monoclinic CoGe by r2SCAN + Boltzmann transport (remark: this method missed its lab check) -> electron–phonon-limited resistivity ρxx(295 K) along a 50.6 μΩ-cm, phonon-limited resistivity at 295 K, yy component, along b 6.17 μΩ-cm, phonon-limited resistivity at 295 K, zz component 36.1 μΩ-cm, ρxz at 295 K (phonon-limited) 0.574 μΩ-cm, average electrical resistivity over crystal directions at 295 K, phonon scattering only 14.3 μΩ-cm